1. added carbon atom in amorphous Ir45Ta55, in one cell, at the highest saddle of the easiest endless path, with nearby atoms Ir 1.99, Ta 2.07, Ta 2.22, Ta 2.24, Ta 2.45 Å away, without zero-point energy: PBEsol on rescaled r2SCAN geometries (remark: not checked against measurements; for H in metallic glasses such barriers are mostly above the measured ones; a learned potential made the glass) activation energy for carbon permeation per atom, relative to diamond 0.99 eV, diffusion activation energy ED 1.85 eV